r2SCAN meta-GGA run on monoclinic BeAs2 (space group C2/c, No. 15), T = 300 K finished: lattice thermal conductivity (κl) along [100] = 48 W m-1 K-1, κ_lat (b axis) = 46 W m-1 K-1, lattice thermal conductivity along the c axis = 41 W m-1 K-1
HSE06 + SOC run on tetragonal Na2U2SiO8F2 (space group I41/amd, No. 141), electrons as charge carriers (remark: The electrons are so heavy that they may hop rather than move in bands, which the calculation assumes) finished: thermopower at 900 K for a doping level of 1e+18 cm⁻³ = -855 μV K⁻¹, thermopower at 900 K for a doping level of 1e+19 cm⁻³ = -657 μV K⁻¹, thermopower at 900 K for a doping level of 1e+20 cm⁻³ = -458 μV K⁻¹, thermopower at 900 K for a doping level of 1e+21 cm⁻³ = -257 μV K⁻¹
r2SCAN meta-GGA run on ScCrS3 (space group R-3), at 300 K finished: median free path ℓ of the phonons that carry heat = 51 nm, median group velocity vg of the heat carriers = 3.3 km/s, median τph (heat carriers) = 12 ps
r2SCAN meta-GGA run on orthorhombic HgBeS2 (space group Pmn21, No. 31) finished: static dielectric constant ε0 = 13.2